DFT results

With r²SCAN, we obtain for a boron substitutional on indium (B(In)) in bixbyite diindium trioxide (In site of C2 symmetry, charge state +3, 1 unpaired electrons, B displaced off the site) a distance of the boron atom from its nominal lattice position of 0.85 Å.